First-principles data

We ran r²SCAN on the (10-11) surface of CaNiAl9 (P63/mmc) (ending in Al over Al and 4 Al) and found that its surface energy is 0.93 J/m2.
When the (110) surface plane of ZrWMo (Imma, #74) (a half-occupied layer of WMo termination above Zr) is calculated with r²SCAN, the surface energy is 3.04 J/m2.